Sc3RuCoGa4 (space group P3), neutral Sc vacancy, 27-atom cell
functional: BEEF-vdW
average DOS within approximately ±0.4 eV of the Fermi level: 0.631 states/eV per atom

Ni$_{7}$Ir$_{3}$ (space group No. 12)
functional: mBEEF
average DOS within approximately ±0.4 eV of the Fermi level: 1.503 states/eV per atom

Ag$_{3}$Pt (space group No. 221), Sb atom occupying a Pt lattice site ($\mathrm{Sb_{Pt}}$), 1 out of 8
functional: hybrid DFT (HSE06)
average DOS within approximately ±0.4 eV of the Fermi level: 0.213 states/eV per atom

NiRu$_{2}$ (space group No. 63), Co atom occupying a Ni lattice site ($\mathrm{Co_{Ni}}$), 1 out of 12
functional: DFT (r2SCAN)
average DOS within approximately ±0.4 eV of the Fermi level: 1.055 states/eV per atom

beta-MnB
functional: DFT (PBEsol)
average DOS within approximately ±0.4 eV of the Fermi level: 0.599 states/eV per atom
spin polarization ratio near the Fermi energy: 27.22 %
maximum local spin moment: 1.836 Bohr magnetons

YZnGe (space group P63/mmc)
functional: hybrid DFT (HSE06)
average DOS within approximately ±0.4 eV of the Fermi level: 0.167 states/eV per atom

AlPtLaSi$_{2}$ (space group No. 107), neutral Al-on-La antisite defect ($\mathrm{Al_{La}}$), 45-atom simulation cell
functional: r2SCAN-L
average DOS within approximately ±0.4 eV of the Fermi level: 0.360 states/eV per atom

AuPdZr$_{2}$ (space group No. 123), Hg atom occupying an Au lattice site ($\mathrm{Hg_{Au}}$), 1 out of 8
functional: DFT (LDA)
average DOS within approximately ±0.4 eV of the Fermi level: 1.010 states/eV per atom

ZnRu$_{2}$V (space group No. 123), neutral Zn vacancy ($\mathrm{Vac_{Zn}}$), 32-atom simulation cell
functional: DFT (PBEsol)
average DOS within approximately ±0.4 eV of the Fermi level: 0.791 states/eV per atom

auricupride (Cu$_{3}$Au), Nb atom occupying a Cu lattice site ($\mathrm{Nb_{Cu}}$), 1 out of 24
functional: rev-vdW-DF2
average DOS within approximately ±0.4 eV of the Fermi level: 0.401 states/eV per atom

Al$_{3}$CuRu$_{2}$ (space group No. 51)
functional: DFT (r2SCAN)
average DOS within approximately ±0.4 eV of the Fermi level: 0.508 states/eV per atom

SnSi15 (space group P3m1), neutral Si vacancy (site 9 of 15), 64-atom cell
functional: r2SCAN+SOC
average DOS within approximately ±0.4 eV of the Fermi level: 0.087 states/eV per atom

ordered W$_{0.875}$Mo$_{0.125}$ (space group No. 166), Ta atom occupying a Mo lattice site ($\mathrm{Ta_{Mo}}$), 1 out of 4
functional: LDA (VWN)
average DOS within approximately ±0.4 eV of the Fermi level: 0.539 states/eV per atom

Rh3In (space group I4/mmm), Tl substituting for In, 1 in 8
functional: r2SCAN+SOC
average DOS within approximately ±0.4 eV of the Fermi level: 0.974 states/eV per atom

CV$_{2}$ (space group No. 164), Cl atom occupying a C lattice site ($\mathrm{Cl_{C}}$), 1 out of 9
functional: DFT (r2SCAN)
average DOS within approximately ±0.4 eV of the Fermi level: 0.589 states/eV per atom

Y6Co2Zn (space group Immm), Mn substituting for Co (9-fold site), 1 in 8
functional: HSE12s
average DOS within approximately ±0.4 eV of the Fermi level: 0.814 states/eV per atom
spin polarization ratio near the Fermi energy: -0.72 %
total magnetization of the cell: 13.4 Bohr magnetons
maximum local spin moment: 4.435 Bohr magnetons